Computed values

initially bare anatase TiO2(001), after replacing 7.0 O per nm² by S, 1.28 nm² cell; r2SCAN+rVV10 (remark: from a provisional projection; the starting surface has a lower form); mean S-Ti ICOHP (added S bonded to 2 Ti): -4.52 eV; mean S-Ti bond order ICOBI (added S bonded to 2 Ti): 1.05